{"compound": "BAs (boron arsenide)", "space_group": "F4̄3m, cubic", "system": "relaxed (111)[112̄] shear, constant hydrostatic P = 4 GPa, stress and strain measured from the pressurized state", "method": "DFT (r2SCAN)", "shortest B-As distance (among the unstrained crystal's neighbours, at the highest stress) [Å]": 2.02, "longest B-As distance (among the unstrained crystal's neighbours, at the highest stress) [Å]": 2.23}